Compound & Space group & Theory & Result \\
\hline
Ce2(SeO3)3 & Pnma & r²SCAN+U & nearest-neighbour bond length d(Se–O) 1.69 Å; nearest-neighbour bond length d(Ce–O) 2.46 Å \\
Sr$_3$Pt$_2$Ge$_4$ (strontium platinum germanide) & #12 & r2SCAN & average Bader volume of Sr 19.4 Å3; average Bader volume of Pt 28.2 Å3; average Bader volume of Ge 24.8 Å3 \\
Rb$_2$Y$_2$NpS$_6$ (rubidium yttrium neptunium sulfide) & #12 & r²SCAN+rVV10 & formation energy from the elements -2.09 eV atom⁻¹ \\
HgRu(SO$_4$)$_2$ & #2 & r2SCAN & electron effective mass m* 7.20 mₑ \\
Rb$_2$KHg$_2$F$_7$ (rubidium potassium mercury fluoride) & #139 & r2SCAN & calculated E$_g$^dir 3.39 eV; calculated E$_g$ (with SOC) 1.69 eV \\
La$_5$Zn$_4$Ge (lanthanum zinc germanide) & #123 & r2SCAN & La 5d orbital occupancy per atom 2.5; lanthanum 5d band centre (filled states only, Fermi level at zero) -1.64 eV; La 4f orbital occupancy per atom 0.2; lanthanum 4f band centre (filled states only, Fermi level at zero) -0.96 eV; Zn 3d orbital occupancy per atom 9.9; zinc 3d band centre (filled states only, Fermi level at zero) -7.16 eV \\
intermetallic Zr$_2$Ir$_2$Ga & #71 & r2SCAN & Zr 4d orbital occupancy per atom 2.9; zirconium 4d band centre (filled states only, Fermi level at zero) -2.62 eV; Ir 5d orbital occupancy per atom 8.0; iridium 5d band centre (filled states only, Fermi level at zero) -3.23 eV; Ga 4s orbital occupancy per atom 1.2; gallium 4s band centre (filled states only, Fermi level at zero) -7.44 eV \\
intermetallic Sr$_2$CaZn$_3$Sn$_4$ & #115 & r2SCAN & Ca quadrupolar coupling magnitude 1.86 MHz; maximum calcium nuclear quadrupole resonance (NQR) frequency 0.399 MHz \\
CsMgTiF6 & Imma & HSE06 & calculated E$_g$ 3.23 eV \\
Sc4SiC2S & P-6m2 & r2SCAN & zz component of the Si electric-field-gradient tensor in its principal axis system -11.1 ×10²¹ V/m²; asymmetry parameter of the electric field gradient at Si 0.00; zz component of the C electric-field-gradient tensor in its principal axis system 0.39 ×10²¹ V/m²; asymmetry parameter of the electric field gradient at C 0.00; zz component of the S electric-field-gradient tensor in its principal axis system 2.62 ×10²¹ V/m²; asymmetry parameter of the electric field gradient at S 0.00 \\
MnGaPa$_2$O$_8$ (manganese gallium protactinium oxide) & #12 & HSE06 & calculated E$_g$ 3.40 eV \\
C8H12NNaO10 & P-1 & r²SCAN+rVV10 shifted to the HSE06 gap & zero-frequency electronic refractive index 1.67; ε$_∞$ 2.80; RI at 589 nm 1.71; double refraction at long wavelengths 0.242; birefringence value (Δn) at λ = 589 nm 0.275; Abbe value 21 \\